With DFT (r2SCAN), we obtain for Y2MnNi3Ga4 (space group P-4m2) a mean Bader basin volume (Y) of 15.4 Å³, a mean Bader basin volume (Mn) of 14.8 Å³, a mean Bader basin volume (Ni) of 16.8 Å³ and a mean Bader basin volume (Ga) of 17.4 Å³.